GFN1-xTB (tight binding) predicts that Al4PAs3 [R3m] (-1% biaxial strain in the (0001) plane) has an energy relative to the unstrained cell of 1.924 meV/atom and a mean in-plane stress, positive in tension of -1.446 GPa.
PET-OMat-S (machine-learned potential) predicts that Rh2In3 [P-3m1] (ε_[0001] = -1.6%, uniaxial) has a volume of 19.6 Å³ per atom.